CSi7 (R3m, no. 160), (11-20) slab, 7.3 Å slab / DFT (LDA) / workfunction: 5.01 eV
YSc2N3 (P-3m1, no. 164), (10-10) slab, 5.6 Å slab / DFT (LDA) / workfunction: 3.97 eV
ordered Hf0.5Zr0.5Si (Pmc21, no. 26), (010) slab, 15.9 Å slab / DFT-PBE / workfunction: 3.86 eV
Zintl phase sodium thallide, (001) slab, 15.0 Å slab / DFT-PBEsol / workfunction: 3.05 eV
Ti3CN2 (C2/m, no. 12), (100) slab, 4.5 Å slab / DFT (r2SCAN) / workfunction: 3.74 eV
VNbO4 (P-421m, no. 113), (100) slab, 4.7 Å slab / DFT (LDA) / workfunction: 5.24 eV
NiAs2 (C2/c), (001) surface, 5.2 Å film / DFT-PBEsol / workfunction: 4.93 eV
NbCu (P63/mmc, no. 194), (10-10) slab, 3.4 Å slab / DFT-PBEsol / workfunction: 3.12 eV